Calculated properties

| Compound | Symmetry | Case | Theory | Remark | Result |
|---|---|---|---|---|---|
| Ca3SiN3 | R-3 | on the lattice of Sr3SiN3 | r2SCAN | - | theoretical band-gap energy 0.83 eV |
| CdGeIn2O5 | P3m1 | - | r2SCAN | doubtful: it includes the strain energy of another functional's geometry | formation energy -1.28 eV/atom |
| V4CoNi3Si4 | Pmm2, #25 | at 8 GPa | HSE06 | - | theoretical band-gap energy 0.00 eV |
| NbNiSi3 | Cmmm | - | SevenNet-l3i5 (machine-learned potential) | - | volume 14.2 Å^3/atom |